First-principles data

A Ru_Zn center in B4 OZn was studied in hybrid DFT (HSE06), where its d_min(Ru–O), q = +3 equals 1.77 angstrom, its off-center displacement of Ru (charge state +3) equals 0.31 angstrom, its d_min(Ru–O), q = +2 equals 1.87 angstrom, its off-center displacement of Ru (charge state +2) equals 0.33 angstrom, its d_min(Ru–O), q = +1 equals 1.97 angstrom and its off-center displacement of Ru (charge state +1) equals 0.36 angstrom.
A ruthenium substitutional on dysprosium in C-type dysprosium oxide (site 8a, first coordination shell 6 × O, average site–O distance 2.28 Å) was studied in DFT (r2SCAN), where its d_min(Ru–O), q = +3 equals 1.96 angstrom, its off-center displacement of Ru (charge state +3) equals 0.00 angstrom, its d_min(Ru–O), q = -1 equals 2.25 angstrom, its off-center displacement of Ru (charge state -1) equals 0.00 angstrom, its d_min(Ru–O), q = -3 equals 2.16 angstrom and its off-center displacement of Ru (charge state -3) equals 1.13 angstrom.